Simulation summary

crystal & symmetry & case & functional & adsorption energy of whole NH3 by a learned potential, which relaxed the structures [eV] \\
\hline
MnFeSi2 & P21 & (010) surface & PET-MAD & -1.41 \\
L21 Co2VAl & - & (110) face & PET-MAD & -0.82 \\